r2SCAN+rVV10 run on K2PtSe2 in #71, at 300 K finished: lattice heat conductivity = 3.2 W/(m·K), lattice thermal conductivity without isotope scattering = 3.2 W/(m·K), phonon thermal conductivity κ_ph in grains of size 100 nm = 2.2 W/(m·K), lattice component of thermal diffusivity = 2.1 mm²/s, C_V/V = 1.51 MJ/(m³ K), heat-capacity-weighted mean anharmonic linewidth relative to frequency (%) = 2.2
HSE06 with spin–orbit coupling run on rutile PbO2, p-type carriers finished: maximum S²σ/τ at 300 K = 46 ×10¹⁰ W/(m K² s), maximum S²σ/τ at 600 K = 100 ×10¹⁰ W/(m K² s), maximum S²σ/τ at 900 K = 130 ×10¹⁰ W/(m K² s)